## Pd6SiAs (100) surface (Pmc2_1, orthorhombic)
r2SCAN results
γ_surf: 1.3 J/m^2

## Tl2Si2O7 (110) surface (C2/m, monoclinic)
r2SCAN results
γ_surf: 0.8 J/m^2

## Zr2ScKO2N2 (P6_3mc, hexagonal)
r2SCAN results
calculated density: 5.25 g cm⁻³
atomisation energy per atom: 6.39 eV per atom
DOS(E_F): 0.017 per eV per atom

## KHf2S4 (P21/m)
r2SCAN results
incompressibility: 40 GPa